Calculations on Tl3In2Cl2Br3 in Cm, #8 ((001)-plane biaxial strain: -1.2%) with r²SCAN yield a lowest optical phonon at the zone centre (negative if imaginary) of 24.96 cm⁻¹. Calculations on TiPdAu in I4mm with HSE06 yield a lowest optical phonon at the zone centre (negative if imaginary) of 135.6 cm⁻¹.